one additional O atom incorporated in an amorphous W2C matrix (in one cell, at the most stable site, with nearby atoms W 2.07, W 2.08, W 2.12, W 2.14, W 2.19 Å away, without zero-point energy) was studied in RPBE on rescaled r2SCAN geometries (remark: not checked against measurements; a learned potential made the glass), where its solution energy at the most stable site (per atom, from triplet O2 gas) equals -1.47 eV.
Mg(i) in ceria (CeO2) (space group Fm-3m) was studied in hybrid DFT (HSE06) (remark: this charge state isn't settled), where its distance from the Mg atom to its nearest neighbour, O (charge +2) equals 2.25 Å and its distance from the Mg atom to its nearest neighbour, O (charge +1) equals 2.26 Å.
wurtzite AlN with Sc on 16.7% of the cation sites ((0001) film at -2% biaxial strain, one quasi-random Al40Sc8N48 cell) was studied in DFT (PBEsol) (remark: not checked against measurements), where its static permittivity perpendicular to c (at fixed strain) equals 8.92 and its static permittivity along c (at fixed strain) equals 10.81.
Within PBE0-D3(BJ)//ωB97X-D3(BJ), the electron-induced dipolar dissociation of gaseous AsH2(NH2) into H⁻ and AsH(NH2)⁺ (remark: not checked against measurements) is found to have a thermochemical threshold energy at 0 K of 9.66 eV.